Calculated properties

According to r2SCAN+rVV10, P63/mmc MnAs(10-10) on Im-3m Cr(100) has a work of separation of 1.99 J/m², a shortest distance across of 2.38 Å and a contact potential of 1.06 eV.

At the r2SCAN+rVV10 level, I-43d Bi4Si3O12(110) on Ia-3 In2O3(110) shows a work of separation of 1.27 J/m², a shortest distance across of 2.07 Å and an interface dipole of 0.882 eV.

According to r2SCAN+rVV10, hexagonal MoS2 (0001) covered by WSi2 (001), fit 2 (remark: this method failed a lab check: work of separation) has a work of separation of 0.598 J/m².

At the r2SCAN+rVV10 level, the Ni (001)/Sc2Si2O7 (111) interface (remark: this method failed a lab check: a work of adhesion's change between two substrates) shows a work of separation of 1.39 J/m², a work of adhesion (at most twice the metal's surface energy) of 1.39 J/m² and a contact angle of 121 degrees.

At the r2SCAN+rVV10 level, Pm-3n Nb3Ge(110) on Pm-3m Sr3SnO(110) shows a work of separation of 1.75 J/m², a shortest distance across of 2.08 Å and a contact potential of 1.84 eV.

According to r2SCAN+rVV10, C2/m CuAl(11-2) on F-43m TiPtSn(110) (remark: this method failed a lab check: work of separation) has a work of separation of 2.76 J/m².

According to r2SCAN+rVV10, orthorhombic BaTiO3 (100) covered by CaTe (100) has a work of separation of 0.664 J/m², a shortest distance across of 2.38 Å and an interface dipole of 0.323 eV.

At the r2SCAN+rVV10 level, TaSi2 (0001) covered by CrB (111) shows a work of separation of 4.51 J/m², a shortest distance across of 1.99 Å and a contact potential of 0.814 eV.

At the r2SCAN+rVV10 level, NaErS2 (0001) covered by Ba3P4 (010) shows a work of separation of 0.705 J/m², a shortest distance across of 2.73 Å and an interface dipole of 0.982 eV.

According to r2SCAN+rVV10, FePt (101) covered by HfMo2 (111) has a work of separation of 4.73 J/m², a shortest distance across of 2.47 Å and a contact potential of -1.17 eV.

At the r2SCAN+rVV10 level, RbErO2 (0001) covered by ScVO4 (100) shows a work of separation of 0.505 J/m², a shortest distance across of 2.98 Å and an interface dipole of 3.49 eV.

At the r2SCAN+rVV10 level, I-42d AgGaTe2(103) on C2/m Ga2O3(100) shows a work of separation of 0.290 J/m², a shortest distance across of 2.40 Å and an interface dipole of -0.233 eV.